Computed values

monoclinic zirconia, C substitutional on O paired with an Y substitutional on Zr, in its lowest form at each charge by HSE06 (remark: the supercell may bias an open shell's anisotropy; a charge isn't stable at this strain; not checked against measurements) => (+3/+2) charge transition level above the VBM at +1.5% hydrostatic volume change 3.196 eV